## Al4GeSiO10 [Amm2], neutral O vacancy (site 5 of 6), 48-atom cell, from the pure elements
vdW-DF-C09 results
remark: doubtful: it includes the strain energy of another functional's geometry
energy of formation: 4.99 eV

## tetragonal Ti2Al3 [I4/mmm, #139]
r²SCAN results
electronic density of states near the Fermi level (within about 0.2 eV): 0.783 states/eV per atom

## trigonal NiAl [P3m1, #156], (11-20)-oriented surface, slab thickness = 5.4 Å
GGA-PBEsol results
average nearest-neighbor distance: 2.352 Å
film thickness measured between the outermost atomic centers: 4.332 Å
minimum interatomic distance: 2.326 Å

## monoclinic Sc5Ga2N7 [C2/m, #12], (001)-oriented surface, slab thickness = 13.7 Å
r2SCAN+SOC results
surface energy σ: 2.07 J m⁻²

## monoclinic Ir3Zn7 [C2/m, #12], (100)-oriented surface, slab thickness = 13.3 Å
HSE results
remark: doubtful: it includes the strain energy of another functional's geometry
surface energy σ: 1.80 J m⁻²

## TaPd2Cu [P4/mmm]
r²SCAN results
cell volume per atom: 14.7 Å³ per atom

## monoclinic TiTaO4 [P2/c, #13], (010)-oriented surface, slab thickness = 5.6 Å
r2SCAN+D3(BJ)-ATM results
maximum local spin moment: 0.699 μB

## tetragonal PoGa2Se4 [I4/m, #87]
GGA-PBEsol results
static dielectric constant ε_0: 16.3

## monoclinic Ir4Co8NiPt [C2, #5]
r²SCAN results
net spin moment: 1.45 μB/atom

## tetragonal YScAuAg [P4mm, #99], (110)-oriented surface, slab thickness = 9.7 Å
GGA-PBEsol results
electronic density of states near the Fermi level (within about 0.2 eV): 0.901 states/eV per atom

## CsCl-type ScZn, (110)-oriented surface, slab thickness = 9.3 Å
DFT-LDA results
electronic density of states near the Fermi level (within about 0.2 eV): 1.349 states/eV per atom

## cubic Y2RuNi [Fm-3m, #225], (110)-oriented surface, slab thickness = 4.7 Å
r²SCAN results
E_vac − E_F: 3.12 eV